We ran PBEsol on Al₂PO₅ (P-1) (remark: doubtful) and found that its harmonic mean of the directional hole effective masses is 4.200 m0.
We ran MACE-MPA-0 (machine-learned potential) on Pd₆SiGe₂ (P3) and found that its transverse sound velocity vt of the polycrystalline aggregate is 2.060 km s⁻¹ and its Debye temperature derived from elastic moduli is 279.1 K.
When a (001) slab of NaLuO₂ (I4₁/amd) (7.5 Å thick film) is calculated with PBE, the ionisation energy is 4.37 eV.
We ran PBEsol on sodium lanthanum titanate (NaLaTi₂O₆) (P4/mmm) and found that its cell length a is 3.849 Å, its c-axis length is 7.788 Å, its D_calc is 5.090 g cm⁻³, its average nearest-neighbor distance is 2.075 Å and its average distance d_avg from Na to the 12 nearest atoms is 2.799 Å.
When a (11-20) slab of Be₂BiI (P3m1) (6.2 Å thick film) is calculated with HSE06+D3(BJ) (remark: doubtful: the cells may differ in a second way, such as a distortion that only some of them made, so their differences needn't come from the stated change), the electron affinity (EA) is 3.83 eV.
We ran r2SCAN on P incorporated on the Se sublattice in NbWSe₂Te₂ (P-6m2) (1 out of 8) (remark: doubtful: it includes the strain energy of another functional's geometry) and found that its energy of substitution is 1.10 eV.
We ran PBE on a (0001) film of Pt2Ni (about 13 Å thick ({111} on the underlying cubic axes)) and found that its E_vac − EF is 5.36 eV.
In the lab, SnSe2 (P-3m1) shows an electron affinity of 5.18 eV (n-type). When a nanosheet of CdI2-type tin diselenide (5 ML) is calculated with PBE+D3(BJ), the electron affinity (EA) is 5.30 eV.
When CuGaS2 (I-42d) is measured, the electronic permittivity is 6.15 (298 K) and the refractive index is 2.67 (chalcopyrite). We ran r2SCAN on chalcopyrite copper gallium sulfide (I-42d) (remark: doubtful) and found that its relative permittivity εr (electronic contribution, averaged over directions) is 7.425 and its orientationally averaged refractive index in the long-wavelength limit is 2.725.
We ran HSE06 on a neutral Ge vacancy in TiGeO4 (I41/a) (24-atom cell) (remark: doubtful) and found that its calculated largest energy gap near the Fermi level is 1.596 eV.
When the (110) surface of InPb4Te5 (I4/mmm) (6.4 Å film) is calculated with PBEsol, the average nearest-neighbor distance is 2.994 Å, the distance between the top and bottom atomic planes of the slab is 3.432 Å and the minimum interatomic distance is 2.963 Å.
When ordered AlP₀.₂₅As₀.₇₅ (Pmm2) is calculated with r2SCAN, the cell length a is 3.977 Å, the lattice constant b is 7.955 Å and the c-axis length is 5.624 Å.
When a nanosheet of ZrSnS₄ (P2/m) (1 ML) is calculated with r2SCAN+rVV10, the heat of formation is -1.11 eV atom⁻¹.
When Li4CaMgSi2 (R3m) is calculated with PET-OMat-S (machine-learned potential), the bulk modulus K is 31 GPa.
When the (110) surface of BiTaO4 (I41/amd) (5.3 Å film) is calculated with PBE, the ionisation energy is 7.43 eV.
When neutral Ni on the Hf site in SrHfNi₂Sb₂ (R3m) (supercell size: 24 atoms) is calculated with PBEsol, the mean radial shift ⟨Δr⟩ of the defect's first neighbours (negative if inward) is -0.237 Å and the maximum displacement of a host atom from its unrelaxed position is 0.964 Å.
We ran r2SCAN on Pb incorporated on the Sb sublattice (site 1 of 2) in a sheet of ordered BiSbS₁.₅Te₁.₅ (1 out of 4) (remark: doubtful: the moment doesn't fit the electron count, so bands are partly filled on this k-mesh) and found that its total spin magnetic moment of the cell is 0.517 μB and its largest atomic spin magnetic moment is 0.072 μB.
When a (11-20) slab of ordered Mg₀.₅Zn₀.₅Se (P3m1) (10.4 Å thick film) is calculated with PBE, the average nearest-neighbor distance is 2.483 Å, the distance between the top and bottom atomic planes of the slab is 8.816 Å and the minimum interatomic distance is 2.400 Å.
We ran r2SCAN+rVV10 on neutral Se on the S site (site 2 of 7) in ordered MoSe₀.₂₅S₁.₇₅ (Cm) (pure-element reservoirs, 24-atom supercell) (remark: doubtful: it includes the strain energy of another functional's geometry) and found that its energy of formation is 0.55 eV.
We ran PBE on a neutral native Al interstitial in AuGaAl (R-3m) (supercell size: 24 atoms) and found that its near-Fermi-level density of states (DOS, window half-width ≈ 0.4 eV) is 0.284 states/eV per atom.
We ran BLYP on TiNbSiGe (Pmmn) and found that its near-Fermi-level density of states (DOS, window half-width ≈ 0.4 eV) is 0.513 states/eV per atom.
We ran r2SCAN+rVV10 on RhCu (P-6m2) and found that its near-Fermi-level density of states (DOS, window half-width ≈ 0.4 eV) is 1.027 states/eV per atom, its DOS spin polarization near EF is -36.40 % and its largest atomic spin magnetic moment is 0.566 μB.
When Mo₂Co (I4/mcm) is calculated with EAM (force field) (remark: without LO-TO splitting), the highest Γ-point phonon frequency is 347 cm-1.
We ran r2SCAN+D3(BJ) on ScSb3Se4Te2 (Cm) and found that its cell length a is 7.036 Å, its lattice constant b is 4.062 Å and its c-axis length is 19.84 Å.
We ran HSE06 on Nb substituting for Mo (next to 3 Se and 3 Te) in MoSeTe (P-6m2) (25% Nb) (remark: doubtful: the moment doesn't fit the electron count, so bands are partly filled on this k-mesh) and found that its calculated energy of the lowest unoccupied state relative to the highest occupied state is 0.000 eV, its total spin magnetic moment of the cell is 0.592 μB and its largest atomic spin magnetic moment is 0.450 μB.
We ran PBE on O incorporated on the C sublattice (4-fold site) in Al₆C₃N₂ (R-3m) (doped with 16.7% oxygen) and found that its total spin magnetic moment of the cell is 0.037 μB and its largest atomic spin magnetic moment is 0.013 μB.
When the (10-11) surface of PtCu (R-3m) (9.2 Å film) is calculated with PBE, the E_vac − EF is 5.18 eV.
We ran r2SCAN on a nanosheet of Bi₃SbO₄Br₄ and found that its average nearest-neighbor distance is 2.553 Å, its z_max − z_min of the atomic positions is 5.729 Å, its cell length a is 5.493 Å, its average distance d_avg from Bi to the 4 nearest atoms is 2.343 Å and its average distance d_avg from Sb to the 4 nearest atoms is 2.198 Å.
When a (11-20) slab of Lu₂Pt₂BiSb (R3m) (4.6 Å thick film) is calculated with PBE (remark: doubtful), the near-Fermi-level density of states (DOS, window half-width ≈ 0.2 eV) is 0.099 states/eV per atom.
When a neutral Nb vacancy in ZrNb₂CN₂ (I4/mmm) (pure-element reservoirs, 30-atom supercell) is calculated with PET-OMat-S (machine-learned potential), the energy of formation is 1.71 eV.
We ran PBE on ordered Ba₁.₅Sr₀.₅OI₂ (Cm) (remark: doubtful) and found that its harmonic mean of the directional hole effective masses is 1.377 m0.
When a (110) slab of Hf₂RuNi (P4/mmm) (6.8 Å thick film) is calculated with PBE, the E_vac − EF is 4.14 eV.